Calculated properties

When tetragonal Ba7As3N2 (I4/mmm, tetragonal) is calculated with DFT-r2SCAN, the formation energy is -1.04 eV/atom. We ran RPA@r2SCAN on tetragonal V2RhCo (P4/mmm, tetragonal) and found that its formation energy is -0.23 eV/atom.